Compound	Symmetry	Functional	Result
(NH4)2Ni(SO4)2·6H2O	P21/c	r2SCAN+U+rVV10	N-site Vzz 0.51 ×10²¹ V/m²; ηQ(N) 0.62; abs(CQ) for N 0.253 MHz; highest N NQR frequency 0.228 MHz; Ni-site Vzz -1.17 ×10²¹ V/m²; ηQ(Ni) 0.39
Ca3PtCu	Pmmn, #59	r2SCAN meta-GGA	Cu-site Vzz 3.53 ×10²¹ V/m²; ηQ(Cu) 0.76; abs(CQ) for Cu 18.8 MHz; highest Cu NQR frequency 10.2 MHz
Gd2MgO2Se2	P4_2/nmc, #137	r2SCAN meta-GGA	Se-site Vzz -6.49 ×10²¹ V/m²; ηQ(Se) 0.82
MAB phase Mn2AlB2	Cmmm	r2SCAN meta-GGA	Mn-site Vzz -2.38 ×10²¹ V/m²; ηQ(Mn) 0.99; abs(CQ) for Mn 19.0 MHz; highest Mn NQR frequency 5.03 MHz; Al-site Vzz -0.96 ×10²¹ V/m²; ηQ(Al) 0.54